Calculated properties

Crystal  Space group  Case  Method  Remark  Result
EuPt2  Fd-3m, No. 227  iridium substitutional on platinum, 1 out of 16  HSE06 hybrid DFT  -  degree of spin polarisation around EF 17.95 %; total spin moment per cell 56.57 Bohr magnetons; maximum local spin moment 7.013 Bohr magnetons
AuLaNi4  P-6m2, No. 187  neutral lanthanum-site vacancy, simulation box of 36 atoms  optB88-vdW  -  degree of spin polarisation around EF -26.76 %; total spin moment per cell 5.995 Bohr magnetons; maximum local spin moment 0.332 Bohr magnetons
Co2Ga4Mn  P4/mmm, No. 123  -  r2SCAN meta-GGA  doubtful: the run may have ended in a false, metastable or unconverged electronic or spin state  degree of spin polarisation around EF 1.50 %
AuErSn  P6_3mc, No. 186  -  r2SCAN meta-GGA  -  degree of spin polarisation around EF -94.24 %; maximum local spin moment 2.827 Bohr magnetons
Cu3Au-type MnPd3  -  neutral antisite palladium on the manganese sublattice, simulation box of 32 atoms  HSE06 hybrid DFT  doubtful  degree of spin polarisation around EF -51.37 %; total spin moment per cell 37.95 Bohr magnetons
NiPt3(100) surface  I4/mmm, No. 139  3.8 Å thin film  DFT (PBEsol)  -  degree of spin polarisation around EF -13.43 %; maximum local spin moment 0.864 Bohr magnetons
Ba2CuIrO6  Fm-3m, No. 225  silver substitutional on copper, 1 out of 4  r2SCAN meta-GGA  -  degree of spin polarisation around EF 17.15 %
CoCu2(11-20) surface  P-6m2, No. 187  3.7 Å thin film  DFT (PBEsol)  doubtful  degree of spin polarisation around EF -62.19 %
trilayer nickelate La4Ni3O8  -  -  DFT (PBEsol)  -  degree of spin polarisation around EF -15.20 %; maximum local spin moment 0.286 Bohr magnetons
Al5CoCu2Ni2  P4mm, No. 99  -  HSE06 hybrid DFT  doubtful  degree of spin polarisation around EF -2.99 %
FePd3Cu  Cmcm  (110) surface, 7.6 Å film  DFT (PBEsol)  doubtful  degree of spin polarisation around EF -50.89 %
Nb2S8VW  Pmm2, No. 25  -  SOGGA  doubtful  degree of spin polarisation around EF -6.52 %